Compound; Symmetry; System; Functional; Remark; Result
gaseous MoCp(OMe)2; -; name: (cyclopentadienyl)dimethoxomolybdenum; ωB97M-V//ωB97X-D3(BJ); not checked against measurements; "AIE 5.75 eV; EA_adiab 0.74 eV; negative-ion vertical detachment energy 1.08 eV"
Pd2Si; P-62m, #189; hop of a host Pd atom into an adjacent Pd vacancy, initial site 3f (Pd), final site 3g (Pd), separation 2.85 Å, jump vector (0.26, 0.39, 0.5) in units of the lattice vectors; RPBE; "not checked against measurements; the crystal distorts easily, so it may depend on the cell; may depend on the cell's size; another atom leaves its site on the way"; "energy barrier Eb 0.78 eV; migration energy of the reverse jump, Em,rev 0.76 eV"
amorphous InGaZnO4 (cooled at 3 K/ps); -; "O atom (bonded to 2 In and 2 Zn; 3.48 Å from the defect) at interstitial H (charge -1; as H on metal; nearest metals Zn at 1.8 Å, In at 1.9 Å, Zn at 2.5 Å, In at 3.4 Å and Zn at 3.5 Å)"; LAK on r²SCAN geometries; "such values missed their lab check; a learned potential made the glass; usually not the lowest form at this charge; includes a lasting rearrangement of the glass"; oxygen-17 quadrupolar coupling C_Q 1.55 MHz
GaP; F-43m, #216; Sb_Ga at the (111) intrinsic stacking fault, in the q = 0 charge state; PBEsol on rescaled r²SCAN geometries (VASP); not checked against measurements; segregation energy at the site closest to the fault plane (negative = bound) -0.275 eV
pristine W(110); -; "bis(ethylbenzene)molybdenum adsorbed on a full inhibitor layer of acetic acid (bound by AcOH → C2H3O2* + ½ H2; 7.4 per nm²), less one molecule per cell,, lateral cell area 1.48 nm², under 10 Pa of gas"; transition-state theory on r²SCAN+rVV10; "not checked against measurements; with estimated vibrations"; log10 θeq of the intact molecule at 250 °C, neglecting reactions -9.4
(101) surface of α-cristobalite SiO2 with a single-silanol density of 4.9 nm⁻²; -; etch step (*CH2)SiF2(CH3) + HF(g) + NH3(g) → *CH3 + NH3(g) + SiF3(CH3)(g) (HF breaking the last Si-C back bond, with NH3 as the proton's relay), simulation box with 1.63 nm² in-plane area; r²SCAN+rVV10; -; "calculated electronic band gap of the thin slab prior to the step, with surface states included 6.54 eV; calculated electronic gap of the thin product slab (surface states included, no gas-phase products present) 6.63 eV"
non-crystalline AlF3; -; reaction Al* + 3 F* + 2 SiCl4(g) → Al vacancy + AlFCl2(g) + 2 SiFCl3(g) at a top Al atom (originally bonded to 5 F), periodic surface cell, 1.39 nm² in area; HSE06-D3(BJ)//r²SCAN+rVV10; "r2SCAN+rVV10 missed its lab check on which materials etch; one site of one small amorphous model"; ΔE_rxn per atom removed (overall reaction) 3.37 eV
reaction CH3C(C)CHC(CH3)CHO* + O* → CH3C(C)CC(CH3)CHO* + OH* on the Ru(10-11) surface; -; -; r²SCAN+rVV10//rev-vdW-DF2; not checked against measurements; surface reaction energy ΔE, each adsorbate in its own cell 0.25 eV
gaseous WF2Cl4; -; name: tetrachlorodifluorotungsten; ωB97M-V//ωB97X-D3(BJ); "not checked against measurements; far from the other functionals"; "EA (vertical) 4.19 eV; EA_adiab 4.44 eV; negative-ion vertical detachment energy 4.66 eV"
gaseous AlHCl; -; name: chlorohydridoaluminium; ωB97M-V//ωB97X-D3(BJ); -; "change in cation energy upon geometry optimization from the neutral structure -0.90 eV; change in anion energy upon geometry optimization from the neutral structure -0.42 eV"
monoclinic HfO2; -; Ru_Hf, charge -2, atom: O with 3 Hf at 2.11 to 2.20 Å and 1 Ru at 2.34 Å, 2.3 Å from the defect; PBEsol ΔSCF on r²SCAN geometries; such values missed their lab check; "O 1s core-level shift relative to the same site in the perfect crystal -0.84 eV; O 1s BE shift referenced to the mean over O sites in the pristine host -0.60 eV"
amorphous In2O3 (a-In2O3); -; "O atom (bonded to 3 In; to 4 In without the defect; 2.97 Å from the defect) at an O vacancy holding one H (charge +1; as H on metal; the missing O was bonded to 3 In; nearest metals In at 1.6 Å, In at 2.2 Å, In at 2.4 Å, In at 3.1 Å and In at 3.8 Å)"; LAK on r²SCAN geometries; "such values missed their lab check; a learned potential made the glass; includes a lasting rearrangement of the glass"; oxygen-17 quadrupolar coupling C_Q 3.39 MHz
bare Cu(111); -; "reaction [C5HF6O2]* + Ru(tmm)(CO)3 → [C5HF6O2]Ru(tmm)(CO)2* + CO (Ru(tmm)(CO)3 = tricarbonyl(trimethylenemethane)ruthenium) at a full inhibitor layer of hexafluoroacetylacetone (enol) (bound by Hhfac → C5HO2F6* + ½ H2; 2.7 per nm²), 1.48 nm² cell, gas at 10 Pa"; transition-state theory on r²SCAN+rVV10; "not checked against measurements; the separated products may be too high; with estimated vibrations"; "activation energy from the local Arrhenius slope for gaseous product desorption at 250 °C 0.23 eV; base-10 logarithm of the Arrhenius A factor for release of the gaseous product from the surface, in s⁻¹, at 250 °C 14.0; log10 k_des (k_des in s⁻¹) for the gaseous product at 250 °C 11.9"
Hg7Rb2; P-3m1, #164; relaxed using the r2SCAN functional; HSE06 hybrid DFT; -; "ballistic conductance per unit area across the (0001) plane 0.269 ×10¹⁵ S/m²; ballistic conductance per unit area across the (10-10) plane 0.278 ×10¹⁵ S/m²; ballistic conductance per unit area across the (11-20) plane 0.283 ×10¹⁵ S/m²; ballistic conductance per unit area across the (10-11) plane 0.288 ×10¹⁵ S/m²"
cubic diamond (C); -; Ni_i, uncharged defects, concentration 1×10^20 cm^-3; PBEsol (partly with r²SCAN force constants) + T-matrix and Boltzmann transport; "the same calculation in r2SCAN missed its lab check; from a small supercell, whose images affect the defect strongly"; phonon thermal conductivity at 300 K including only the defect's force-constant perturbation and not its mass 445 W/m-K
MgO(100) slab with 2.8 HBr per nm² adsorbed on its originally bare surface; -; periodic surface cell, 1.41 nm² in area; r²SCAN+rVV10; "a rebuilt layer, which a real surface needn't reach; from a provisional projection"; "mean H-O ICOHP for added H bonded to 1 O -9.24 eV; ⟨ICOBI⟩(H–O), added H, CN_O = 1 0.73"
C15 Al2Ca; Fd-3m; r2SCAN structure; r2SCAN meta-GGA; -; "ballistic conductance per unit area across the (001) plane 0.649 ×10¹⁵ S/m²; ballistic conductance per unit area across the (110) plane 0.642 ×10¹⁵ S/m²; ballistic conductance per unit area across the (111) plane 0.599 ×10¹⁵ S/m²"
CdTe; F-43m, #216; [100] tensile deformation with full transverse and shear relaxation; RPBE; "the same calculation in r2SCAN missed its lab check; in r2SCAN an instability sets in before the peak"; ideal tensile strength σ_ideal at the first Cauchy stress maximum 10.2 GPa
dissociative ionization of gaseous As(SH) to As + SH⁺ + 2 e⁻ by electron impact; -; -; B2GP-PLYP-D3(BJ)//ωB97X-D3(BJ); not checked against measurements; reaction threshold energy from thermochemistry at 0 K 12.73 eV
HF-mediated Ge–Si bond scission in the SiGe model cluster GeH2(OH)-SiH3 in water; -; adduct-free direct pathway, 1 M etchant, 3 added explicit waters; ωB97M-V/C-PCM//B3LYP-D4; "this method missed its lab check; ωB97M-V's barriers for Ge and SiGe are far above those from measured etch rates"; "ΔG‡(25 °C, largest rise from reactants or any earlier minimum) 159.6 kJ mol⁻¹; log10 k (Eyring, per bond, k in s⁻¹, 25 °C, 1 M etchant) -15.2"
splitting of chemisorbed SiBr2Cl into adsorbed SiBr2 and a chlorine adatom on Si-terminated TaSi2(10-12); -; -; rev-vdW-DF2; this method missed its lab check; activation barrier relative to the adsorbed reactant 0.15 eV
clean RuAl(110) surface; -; "surface Al atom (bonded to 6 Ru and 3 Al, and to 2 C and Cr of the adsorbate; 0.1 Å below the adsorbate-free surface's top heavy atom) beside reacted Cr(CO)6 (split into C5CrO5 (on Al and Ru) and CO (on Al and Ru)), θ = 1.00 nm⁻²"; r²SCAN ΔSCF on r²SCAN+rVV10 geometries; "its lab check passed, but had no case like this; other products may be lower"; "binding energy offset of the aluminum 2p3/2 photoemission peak from the substrate's own peak 0.68 eV; Al 2p3/2 initial-state shift vs. the substrate line 0.69 eV; final-state (screening) contribution to the Al 2p3/2 binding energy shift from the substrate line -0.01 eV"
LaF3 surface with (0001) orientation; -; ligand transfer F* + SiCl4 → Cl* + SiFCl3, which hands Cl to a top La atom (originally bonded to 9 F), periodic surface cell, 1.33 nm² in area; r²SCAN+rVV10; other bonds change too; d_Cl-La (new bond, product) 2.92 angstrom
amorphous Si3N4 with 4.3 NH2 and 4.3 NH per nm²; -; reaction N-H* + MoCp2H2 → N-MoH(C5H5)2* + H2 (MoCp2H2 = bis(cyclopentadienyl)dihydridomolybdenum), 1.16 nm² cell; ωB97M-V//r²SCAN+rVV10; "r2SCAN+rVV10 missed its lab check on barriers; its edge-sharing tetrahedra may be unusually reactive; one patch of a glass that a learned potential made; the slab has a lower form"; "ETS − EIS, with the adsorbed state as initial state (IS) 2.99 eV; ΔETS (vs. separated reactants) 2.03 eV"
a-In–Ga–Zn–O with cation ratio In:Ga:Zn = 1:1:2; -; In atom (bonded to 5 O at 2.02 to 2.26 Å), no defects, quench #5; HSE06 on r²SCAN geometries; "such values missed their lab check, which had only other elements; a learned potential made the glass"; ¹¹⁵In C_Q -391 MHz
slab of Ge(110) whose top-layer atoms are each capped with one H; -; etch step (*Ge)(*GeH)2GeH + H2O(g) → (*Ge)(*GeH)2Ge(OH) + H2(g) (H2O replacing H), simulation box with 1.36 nm² in-plane area; HSE06-D3(BJ)//r²SCAN+rVV10 with a CCSD(T) cluster correction; r2SCAN+rVV10 missed its lab check on barriers; "E(TS) − E(adsorbed reactants) 2.13 eV; transition state energy ETS referenced to the free reactants 2.01 eV; reverse barrier height measured from the adsorbed product state 2.02 eV; effective barrier (largest energy rise from an earlier to a later state along the pathway, including desorption) 2.13 eV"
a-In–Ga–Zn–O with cation ratio In:Ga:Zn = 3:1:2; -; "O atom (bonded to 2 In and 1 Zn; 3.22 Å from the defect) at an O vacancy (charge 0; the missing O was bonded to 1 In, 1 Ga and 2 Zn; nearest metals Ga at 1.7 Å, Zn at 1.8 Å, Zn at 1.9 Å, In at 2.6 Å and Ga at 3.3 Å)"; r2SCAN meta-GGA; "not checked against measurements; a learned potential made the glass; with the core hole its sign may differ"; "O 1s XPS binding energy shift (initial-state approximation) referenced to the mean of all O sites in the defect-free film -0.69 eV; initial-state ΔBE(O 1s) vs. the same atom without the defect 0.03 eV"
the gas-phase reaction MnH(CO)5 → Mn(CO)5 + H; -; -; a collision-limit estimate on r²SCAN-D4//PBE0-D3(BJ); not checked against measurements; "log10 of an upper bound on the high-pressure rate constant in s⁻¹ at 200 °C -13.0; log10 of an upper bound on the high-pressure rate constant in s⁻¹ at 300 °C -7.8; log10 of an upper bound on the high-pressure rate constant in s⁻¹ at 400 °C -4.1"
clean Si(001)-2x1 with its in-plane lattice constant changed by −3.0%; -; reaction Si2H6(g) → Si2H5* + H* (dissociative adsorption) at the two atoms of one dimer (bare Si and bare Si), slab model with a 2.22 nm² lateral cell; r²SCAN+rVV10; -; "product-state bond length of the newly formed Si–Si bond 2.34 angstrom; formed H-Si bond length in the final state (FS) 1.49 angstrom"
4H-CSi; -; nearest-neighbor B_C–B_C pair, minimum-energy configuration at every charge state; HSE06 hybrid DFT; not checked against measurements; "ε(0/+) − Ev 0.11 eV; pressure coefficient of the energy separation from the VBM up to the (+1/0) level 0 meV/GPa; pressure coefficient of the (+1/0) transition level relative to the conduction band, as depth below the CBM 2 meV/GPa"
solid Rh(acac)(C2H4)2; -; molecular crystal, space group Pnma, 4 formula units per primitive cell; r²SCAN-D4//rev-vdW-DF2; "the same calculation in rev-vdW-DF2 missed its lab check on differences between like compounds; melting and decomposition are ignored; this method overstates metal-organics' vapor pressures, on average over tenfold"; "base-10 logarithm of the vapor pressure in Pa at 25 °C -0.8; base-10 logarithm of the vapor pressure in Pa at 50 °C 0.5; base-10 logarithm of the vapor pressure in Pa at 100 °C 2.6; base-10 logarithm of the vapor pressure in Pa at 150 °C 4.2; equilibrium sublimation temperature at p = 1 Torr 360 K"
neutral complex [Cd(H2O2)(OH)2(H2O)3] in water; -; "octahedral, singlet, ligand bound by 1 OH, protonated at O and coordinated O; ligand, in any protonation state: peroxide"; B3LYP-D4/C-PCM with 12 explicit outer waters; a species often fell apart among outer waters; "mean bond length from Cd to the ligand's OH 2.682 Å; mean Cd–O(hydroxido) bond length 2.216 angstrom; mean bond length ⟨Cd–Ow⟩ 2.389 angstrom; number of solute–H···OH₂ hydrogen bonds to the outer waters 8; number of H-bonds accepted from outer-shell waters 5"